First-principles data

Crystal & Space group & Functional & E_onset (direct absorption, α = 1/μm) [eV] & Calculated onset energy in excess of the band gap E_g [eV] & E_onset (direct absorption, α = 10/μm) [eV] & Optical absorption coefficient for vertical transitions at a wavelength of 589 nm [per μm] & Ideal solar cell efficiency for a 0.5 μm thick absorber with direct absorption only [%] \\
\hline
PbMn2F8 & I-42m, no. 121 & r2SCAN+U shifted to the HSE06 gap & 3.84 & 0.14 & 4.28 & 0.00 & 0.3 \\